Within rev-vdW-DF2, RhCl(PF3) on MnP-type RhSi(011), Si-terminated, in the b < a < c axis setting is found to have a shortest adsorbate-to-substrate Rh–Si bond distance of 2.27 Å, a shortest bond from adsorbate Rh to surface Rh of 2.68 Å, a shortest adsorbate-to-substrate Cl–Rh bond distance of 2.67 Å, a r(Rh–Cl) within the adsorbate of 2.37 Å, a r(Rh–P) within the adsorbate of 2.17 Å and a r(F–P) within the adsorbate of 1.58 Å.